First-principles data

With rev-vdW-DF2, we obtain for Li2HgSiSe4 (I-42m) (remark: doubtful) a mh* (harmonic average over directions) of 2.226 mₑ.

Calculations on BaAlGaPo4 (I222) with MS0 yield a mh* (harmonic average over directions) of 0.215 mₑ.

Calculations on BeZnS2 (Pmc2_1) with r2SCAN yield a mh* (harmonic average over directions) of 0.603 mₑ.

Calculations on Al2CO (R-3m) with r2SCAN yield a mh* (harmonic average over directions) of 0.621 mₑ.

With rev-vdW-DF2, we obtain for Cs2Au2ZnHgTe4 (C222) a mh* (harmonic average over directions) of 0.534 mₑ, a largest normal-mode wavenumber at the simulation cell's Brillouin-zone center of 189.4 1/cm and a mixing enthalpy with respect to Cmme CsAuHgTe2 and Cmme CsAuZnTe2 of 3.109 meV per atom.

With MGGAC, we obtain for Rb3SbTe3 (R3m) a mh* (harmonic average over directions) of 0.924 mₑ.

Calculations on Ca2WO5 (C2) with PBEsol (remark: doubtful) yield a mh* (harmonic average over directions) of 2.330 mₑ.

With r2SCAN, we obtain for CsLiSO4 (F-43m) (remark: doubtful) a mh* (harmonic average over directions) of 2.885 mₑ.

Calculations on CdLa2PbO6 (R3) with LDA (remark: doubtful) yield a mh* (harmonic average over directions) of 1.964 mₑ.

With PBEsol, we obtain for Ag2SiS3 (Cmc2_1) a mh* (harmonic average over directions) of 0.745 mₑ, a Hill shear modulus of 17.54 GPa, a Young's modulus (Voigt–Reuss–Hill average) of 48.24 GPa, a VRH Poisson's ratio of 0.375 and an isotropic aggregate VP of 4.377 km/s.

Calculations on NaLiSn2F6 (R3) with r2SCAN (remark: doubtful) yield a mh* (harmonic average over directions) of 2.647 mₑ, a Hill shear modulus of 9.15 GPa, a Young's modulus (Voigt–Reuss–Hill average) of 24.23 GPa, an elastic tensor component C11 of 43.69 GPa and an elastic tensor component C12 of 25.14 GPa.

Calculations on Be4SO3 (P-43m) with LDA (remark: doubtful) yield a mh* (harmonic average over directions) of 0.815 mₑ.

With r2SCAN, we obtain for RbKNa2MgZn3P4 (Cm) (remark: doubtful) a mh* (harmonic average over directions) of 0.561 mₑ.

Calculations on In2Al5As7 (R3m) with GAM yield a mh* (harmonic average over directions) of 0.162 mₑ.

With AK13, we obtain for RbLi2Sb (Fm-3m) a mh* (harmonic average over directions) of 0.408 mₑ.

Calculations on NaBe4P3 (R-3m) with r2SCAN yield a mh* (harmonic average over directions) of 0.437 mₑ.